DFT results

Task: estimate the HSE06 result for NbCrO4 (Cmmm, #65) (cell parameters taken from VNbO4).
Answer: total magnetic moment per atom 0.50 μB per atom